Computed values

Formula, Method, Remark, Nearest Mo neighbor distance in the transition-state geometry of the most favorable hop [Å], "Adatom height at the transition state of the easiest hop, relative to the clean surface's outermost atom [Å]", net Bader charge at the saddle point of the lowest-energy hopping path [e], Hirshfeld spin moment (absolute value) of the diffusing adatom at the top of the lowest hopping barrier [Bohr magnetons]
single adatom of W on Mo(110) with one quarter of its top-layer sites taken by Mn, GGA-PBEsol, the added element's arrangement is assumed, 2.32, 1.80, -0.15, 0.07